Calculated properties

r2SCAN+U predicts that Cs2VF4 (I4/mmm) has an absolute value of the nuclear quadrupole coupling constant of vanadium of 3.48 MHz and a max. NQR freq. (V) of 0.746 MHz.
r2SCAN predicts that Hf5ZnSb3 (No. 193) has a N(EF) including spin-orbit coupling of 0.41 per eV per atom.
r2SCAN gives Zr2MoB2 (No. 127) a volume of 13.8 Å³/atom.
r2SCAN predicts that Ba2LaPt (No. 129) has a g(EF) of 0.55 per eV per atom.
r2SCAN+rVV10 gives Cs3BaPb2Cl9 (No. 164) an average net Bader charge per Cs atom of 0.90 e, an average net Bader charge per Ba atom of 1.59 e, an average net Bader charge per Pb atom of 1.32 e and an average net Bader charge per Cl atom of -0.77 e.
r2SCAN shifted to the HSE06 gap gives ScVO4 (No. 12) a static refractive index n(0) of 2.18, a high-frequency dielectric constant of 4.75, a refractive index at 589 nm of 2.28, a Δn(λ → ∞) of 0.158, a birefringence (λ = 589 nm) of 0.211 and a constringence of 16.
r2SCAN predicts that Zr3Ti4 (No. 176) has a reflectance at a wavelength of 450 nm of 60 %, a reflectance at a wavelength of 550 nm of 59 %, a reflectance at a wavelength of 633 nm of 61 % and a reflectance at a wavelength of 650 nm of 60 %.
r2SCAN gives Zr4Ag3Au (No. 99) an average net Bader charge per Zr atom of 0.85 e, an average net Bader charge per Ag atom of -0.72 e and an average net Bader charge per Au atom of -1.24 e.
r2SCAN predicts that WAlGe (No. 43) has an unscreened Drude ħω_p of 3.55 eV, a minimum unscreened plasma energy over polarizations of 3.39 eV, a lowest volume plasmon energy Ep of 20.61 eV, a solar absorptance of an opaque sample of 55 %, a luminous transmittance of a 10 nm thick film of 23 % and a hyperbolic window width of 0.00 eV.
r2SCAN predicts that La3Pt2Ga4 (No. 12) has a volume of 22.6 Å³/atom.
r2SCAN predicts that Mg2Sn3 (No. 74) has an unscreened Drude ħω_p of 7.91 eV, a minimum unscreened plasma energy over polarizations of 7.44 eV, a lowest volume plasmon energy Ep of 13.30 eV, a LSPR quality factor −ε′/ε″ (λ = 633 nm) of 3.8, a solar absorptance of an opaque sample of 15 % and a luminous transmittance of a 10 nm thick film of 39 %.
r2SCAN gives Mg2PdAg (No. 225) an average net Bader charge per Mg atom of 1.57 e, an average net Bader charge per Pd atom of -1.82 e and an average net Bader charge per Ag atom of -1.32 e.
r2SCAN gives Au3GaSn (No. 11) an Au 5d electron count per atom (filled states) of 9.6, a DOS-weighted average of E − EF over occupied Au 5d states of -4.82 eV, a Ga 4s electron count per atom (filled states) of 1.4, a DOS-weighted average of E − EF over occupied Ga 4s states of -6.54 eV, a Ga 4p electron count per atom (filled states) of 2.3 and a DOS-weighted average of E − EF over occupied Ga 4p states of -3.95 eV.
r2SCAN gives La2NSe (No. 160) an ε2 at 0.5 eV excluding the intraband (Drude) term of 0.00, an ε2 at 0.75 eV excluding the intraband (Drude) term of 0.57, an ε2 at 1 eV excluding the intraband (Drude) term of 3.0, an ε2 at 1.25 eV excluding the intraband (Drude) term of 6.5, an ε2 at 1.5 eV excluding the intraband (Drude) term of 9.1 and an ε2 at 2 eV excluding the intraband (Drude) term of 3.8.
HSE06 predicts that PbBiF7 (No. 4) has a calculated Eg^dir of 3.59 eV, a calculated electronic band gap Eg with SOC included of 3.10 eV and a calculated lowest direct bandgap including spin-orbit interaction of 3.43 eV.
r2SCAN gives BaPtGe2 (No. 63) an average net Bader charge per Ba atom of 1.25 e, an average net Bader charge per Pt atom of -1.17 e and an average net Bader charge per Ge atom of -0.04 e.